Computed values

## CdNi2Sc (Fm-3m), on the lattice of ScPd2Cd
DFT (PBEsol) results
DOS near E_F (about ±0.2 eV): 0.779 states/eV per atom
mean Fermi velocity ⟨v_F⟩: 4.524 10⁵ m/s
G_VRH: 23.75 GPa
Young's modulus E in the Hill approximation: 63.32 GPa
c11: 78.78 GPa
c12: 55.50 GPa

## nickel ditelluride (R-3m)
r2SCAN+rVV10 results
DOS near E_F (about ±0.2 eV): 0.574 states/eV per atom
mean Fermi velocity ⟨v_F⟩: 4.672 10⁵ m/s

## Ga7Ti (Fm-3m), +1% biaxial strain in the (001) plane
HSE06 hybrid DFT results
DOS near E_F (about ±0.2 eV): 0.493 states/eV per atom
strain energy: 1.142 meV/atom
mean in-plane stress σ_∥ (positive = tensile): 1.061 GPa

## SnTi2Se6 (P-31m), at 2 GPa
HSE06+D3(BJ) results
DOS near E_F (about ±0.2 eV): 0.075 states/eV per atom

## Ni3Te2 (Cmcm)
AM05 results
DOS near E_F (about ±0.2 eV): 0.720 states/eV per atom

## yttrium platinum borocarbide (I4/mmm)
mBEEF results
DOS near E_F (about ±0.2 eV): 0.326 states/eV per atom

## InRu2Y3 (P4/mmm), -1% uniaxial strain along [100]
r2SCAN meta-GGA results
DOS near E_F (about ±0.2 eV): 0.502 states/eV per atom
strain energy: 0.808 meV/atom
uniaxial stress σ (positive in tension): -1.199 GPa

## TaW2C (Cmmm)
r2SCAN meta-GGA results
DOS near E_F (about ±0.2 eV): 0.612 states/eV per atom
mean Fermi velocity ⟨v_F⟩: 3.580 10⁵ m/s

## Zr5Te4 (I4/m), -4.5% biaxial strain in the (001) plane
r2SCAN meta-GGA results
DOS near E_F (about ±0.2 eV): 0.551 states/eV per atom
strain energy: 47.62 meV/atom
mean in-plane stress σ_∥ (positive = tensile): -6.809 GPa

## Al4NiPtAgCo (Pmmm)
HSE06 hybrid DFT results
remark: doubtful: it relaxed to a cell whose proportions differ from the given one's by over 8%
DOS near E_F (about ±0.2 eV): 0.209 states/eV per atom
electron spin polarization in an energy window around E_F: -7.43 %
largest atomic spin magnetic moment: 1.546 μ_B

## Al2Fe3Ge (P-3m1), on the lattice of Fe3Al2Si
r2SCAN-L results
DOS near E_F (about ±0.2 eV): 0.827 states/eV per atom
electron spin polarization in an energy window around E_F: -56.78 %
largest atomic spin magnetic moment: 0.417 μ_B

## VIr7 (P-6m2)
HSE06 hybrid DFT results
DOS near E_F (about ±0.2 eV): 0.524 states/eV per atom